Simulation summary

bare amorphous InGaZnO₄ substrate, surface Ga atom (bonded to 3 O, and to Cl of the adsorbate; 1.9 Å below the adsorbate-free surface's top heavy atom) beside reacted BCl3 (split into BCl2 (on O and Zn) and Cl (on Ga)), adsorbed at an areal density of 0.86/nm² | HSE06 ΔSCF on r2SCAN+rVV10 geometries (remark: its lab check passed, but had no case like this; one small patch, and a learned potential made the glass; its calibration, in a metal, may not carry over; other products may be lower) | E_B(Ga 2p3/2) (adsorbate-free surface E_vac = 0, calibrated to one experimental line) 1123.44 eV